DFT results

## FeZrCoSi metallic glass (atomic ratio Fe:Zr:Co:Si = 71:14:9:6)
r2SCAN meta-GGA results
remark: a learned potential made the glass; some cells are partly ordered
harmonic specific heat at 500 K: 0.407 kJ/(kg K)
harmonic specific heat at 600 K: 0.411 kJ/(kg K)